- 4H-SiC [P63mc], Si-site Au, 4H polytype, charge +1, spin 1, on the hexagonal site of Si, about Cs symmetry, nucleus: C with 4 Si at 1.88 to 1.89 Å, 6.38 Å from the atom with the most spin, mean of 3 alike: DD-PBE0 on HSE06 geometries (remark: the ground state is unsure) isotropic ¹³C hyperfine coupling constant 6.48 MHz, dipolar ¹³C hyperfine coupling constant T (A∥ = a_iso + 2T) 2.02 MHz, N↑ − N↓ in the atom's Voronoi cell 0.036 electrons
- cubic diamond (C), substitutional Co, charge -1, spin 1, about C3v symmetry, nucleus: C with 4 C at 1.52 to 1.55 Å, 3.91 Å from the atom with the most spin, mean of 6 alike: PBEsol on HSE06 geometries isotropic ¹³C hyperfine coupling constant 14.0 MHz, dipolar ¹³C hyperfine coupling constant T (A∥ = a_iso + 2T) 1.37 MHz, N↑ − N↓ in the atom's Voronoi cell 0.022 electrons